Calculated properties

BaSrAsI in R3m, #160, +1.6% biaxial strain in the (11-20) plane, other dimensions held by HSE06 hybrid DFT -> lowest optical phonon at the zone centre (negative if imaginary) 43.27 cm⁻¹
Ga3AlPSb3 in Pmm2, #25 by HSE06 hybrid DFT -> lowest optical phonon at the zone centre (negative if imaginary) 54.66 cm⁻¹